Compound & Space group & Theory & Remark & Net moment [μB per atom] \\
\hline
Ta6W5Ir & Immm & r2SCAN+rVV10 & - & 0.0 \\
HfZr2Si2 & P4/mbm & r2SCAN+rVV10 & - & 0.0 \\
Ti3SnO8 & Cmmm & DFT-HSE06 & - & 0.0 \\
La5BiAs4 & R-3m & r2SCAN+rVV10 & - & 0.0 \\
AgCuIn2Te2S2 & C2 & r2SCAN+rVV10 & - & 0.0 \\
LiTb2Pd5 & I4/mmm & DFT-r2SCAN & 4f moments left out & 0.0 \\
BaSnP & P4/nmm & r2SCAN+rVV10 & - & 0.0 \\
Ca4CuGa3 & Amm2 & r2SCAN+rVV10 & - & 0.0 \\
PbVTeO6 & P-31c & DFT-r2SCAN & - & 0.0 \\
La2SiP & Cmcm & DFT-HSE06 & - & 0.0 \\
Mn3N & P6_322 & r2SCAN+rVV10 & - & 0.0 \\
Mg4Cu & I4/m & DFT-r2SCAN & - & 0.0 \\
La24In7AlO48 & Cm & r2SCANh & - & 0.0 \\
UCCl & C2/m & r2SCAN+rVV10 & - & 0.0 \\
W2Be & I4/mcm & DFT-r2SCAN & - & 0.0 \\
AgZnGaTe3 & Cm & r2SCAN+rVV10 & - & 0.0 \\
HgZnB4C16N16 & P-3m1 & HSE06+D3 & - & 0.0 \\
ScTi15O32 & P-4m2 & r2SCANh & the magnetic order is undecided & 0.0 \\
SmNiO3 & Pnma & DFT-r2SCAN & 4f moments left out & 0.2 \\
Li2BaGeS4 & I-42m & DFT-r2SCAN & - & 0.0 \\
Co3FeO8 & Immm & DFT-r2SCAN & - & 0.4 \\
RbNaTiO3 & C2/c & DFT-HSE06 & - & 0.0 \\
Sr3Ga5 & P6_3/mmc & DFT-r2SCAN & - & 0.0 \\
ilmenite-type KSbO3 & - & DFT-HSE06 & - & 0.0 \\
YIn2Se4 & R-3m & rev-vdW-DF2 & - & 0.0 \\
Zn2AsI & I-42d & DFT-HSE06 & - & 0.0 \\
In2Ge2O7 & Fd-3m & DFT-HSE06 & - & 0.0 \\
Ca2AgAl & Cmcm & DFT (LDA) & - & 0.0 \\
Mg2WMoO6 & P1 & r2SCAN+U & - & 0.0 \\
Sr3In4O9 & R32 & DFT-r2SCAN & - & 0.0 \\
AgCd7Sn8Sb8As8 & P1 & r2SCAN+rVV10 & - & 0.0 \\
SrIr2Al5 & Immm & DFT-r2SCAN & - & 0.0 \\